DFT results

formula; symmetry; case; theory; average DOS within approximately ±0.4 eV of the Fermi level [states/eV per atom]
Pt5S5Se3Te2; P3m1; neutral Se-on-Te antisite (site 2 of 2), 45-atom cell; HSE12s; 0.174
SrLaPt2P2; P63/mmc, #194; P_Pt⁰ defect, calculated in a cell of 36 atoms; r2SCAN+D3(BJ); 0.303